Calculated properties

* Cu2ZnSiTeS3 (Cm), (110)-oriented surface: r²SCAN surface energy 0.44 J/m²
* spinel Ni2GeO4, (100)-oriented surface: r2SCAN+U+rVV10 surface energy 1.95 J/m²
* Ca2MnSi2O7 (P-421m), (111)-oriented surface: r²SCAN surface energy 1.03 J/m²
* La2InO2 (I4/mmm), (105)-oriented surface: r²SCAN surface energy 0.74 J/m²
* Zr4Mo7TeO32 (P1), (101)-oriented surface: r²SCAN surface energy 0.65 J/m²
* A15 Mo3Pt (Pm-3n), (110) surface: r2SCAN+rVV10 surface energy 3.37 J/m²
* Zr5Ge2C3 (R-3m), (01-12)-oriented surface: r²SCAN surface energy 1.78 J/m²
* MgTa2N4 (Cmcm), (110)-oriented surface: r²SCAN surface energy 1.64 J/m²
* Hf2Te3 (R-3), (2-1-16) surface: r2SCAN+rVV10 surface energy 0.74 J/m²
* Pd4Ag (R-3m), (01-18)-oriented surface: r²SCAN surface energy 1.47 J/m²
* YIrSi (Pnma), (201)-oriented surface: r²SCAN surface energy 1.60 J/m²
* TiNbGa (P63/mmc), (11-20)-oriented surface: r²SCAN surface energy 2.22 J/m²
* MgZn7Sn8As16 (I-4), (106)-oriented surface: r²SCAN surface energy 0.74 J/m²
* ScTiN2 (P4/mmm), (110)-oriented surface: r²SCAN surface energy 1.30 J/m²
* Ce2NiGa10 (I4/mmm), (101)-oriented surface: r²SCAN surface energy 0.99 J/m²
* Sr3Zr2O7 (Fmm2), (010)-oriented surface: r²SCAN surface energy 0.91 J/m²